Formula; Symmetry; System; Method; Remark; Energy of substitution [eV]
orthorhombic CdP₂; -; Cd-site Ti (Ti_Cd), 1 in every 8 substituted; HSE; -; -0.27
Rb₂CdGe; No. 63; Ge-site Sn (Sn_Ge), 1 in every 8 substituted; r2SCAN+SOC; doubtful: it includes the strain energy of another functional's geometry; -0.32